Computed values

| Crystal | Space group | Case | Method | Remark | Static dielectric constant κ |
|---|---|---|---|---|---|
| SnSi5C6 | Pmm2 | - | GGA-PBEsol | doubtful | 11 |
| tetragonal CsRbCdZrO₄ | I4̄ | - | GGA-PBEsol | - | 11 |
| KBiS2 | P-3m1 | - | GGA-PBEsol | - | 35 |
| tetragonal Sr₂ZrO₃F₂ | P4/nmm | lattice parameters set to Sr₂TiO₃F₂ values | GGA-PBEsol | - | 12 |
| monoclinic BaSrC₂O₆ | Pm | - | GGA-PBEsol | - | 8 |
| monoclinic Na₄H₂O₂BrCl | Pm | - | GGA-PBEsol | - | 7 |
| rhombohedral Sc₂In₂AlN₅ (scandium indium aluminum nitride) | R3m | - | r²SCAN | - | 37 |
| tetragonal Sr₂ZnTe₂F₂ | P4̄m2 | +3.6% biaxial strain in (100), no Poisson relaxation | r²SCAN | - | 15 |
| monoclinic Mg₃Cd₃HfO₈ (magnesium cadmium hafnium oxide) | C2/m | - | r²SCAN | - | 24 |
| cubic HfNb₂O₇ (hafnium niobium oxide) | Pa3̄ | - | GGA-PBEsol | - | 11 |
| triclinic ScAl₄Sb₂P₃ | P1 | - | GGA-PBEsol | - | 14 |
| Sr3CaO4 | P-43m | - | r2SCAN+D4 | - | 7 |